First-principles data

At the r²SCAN (Freysoldt) level, the Sc–vacancy pair in polar HfO2 (four-coordinated vacancy site, Δμ(O) = −3 eV) shows a lattice relaxation energy for the first electron of 1.11 eV, an optical depth of the first trapped electron of 3.14 eV, a correlation energy (U) of 0.345 eV and a binding energy of 0.613 eV.
According to r²SCAN+rVV10, tetragonal KRh2ZnAs (No. 139) has a V/N of 19.2 Å3/atom.
At the r2SCAN meta-GGA level, orthorhombic AcGaSi (No. 63) shows a V/N of 24.5 Å3/atom.
At the DFT (PBE) level, the (101) surface of KCu4S3 (P4/mmm) shows a work function of 3.90 eV.
According to r²SCAN+rVV10, tetragonal Ca4CdO5 (No. 87) has a V/N of 13.4 Å3/atom.
At the r2SCAN meta-GGA level, tetragonal DyNi2B2 (No. 139) shows a V/N of 11.6 Å3/atom.
At the DFT (PBE) level, a (221)-oriented surface of cubic BaPb3 (No. 221) shows a γ_surf of 0.41 J m⁻².
At the r2SCAN meta-GGA level, the (001) surface of ScZrNi2Pb2 (P-4m2) (remark: on the second side of (001), nearest to Ni) shows a r2SCAN final-state (FS) energy of CH4 split into neighbouring adsorbates of -0.59 eV.